First-principles data

Q: What does r2SCAN meta-GGA give for InMg₅Sr₆ (space group Cmmm, no. 65)?
A: The average Bader volume of Sr is 24.9 Å3, the average Bader volume of Mg is 45.8 Å3 and the average Bader volume of In is 55.6 Å3.